Calculated properties

| Formula | Space group | Theory | Longitudinal speed of sound in a polycrystal [km/s] | Transverse speed of sound in a polycrystal [km/s] | Elastic Debye temperature [K] |
|---|---|---|---|---|---|
| orthorhombic Al5FePdSr | Imm2, #44 | r2SCAN | 5.684 | 3.366 | 418.8 |